With GGA-PBEsol, we obtain for FeO<sub>2</sub>Se<sub>4</sub>VY<sub>2</sub> (C2/m) a V/N of 16.2 Å³/atom.
With HSE06, we obtain for BiK<sub>3</sub>O<sub>9</sub>Ta<sub>2</sub> (P-3m1) (remark: without LO-TO splitting) a highest optical phonon frequency at Γ of 898 cm-1.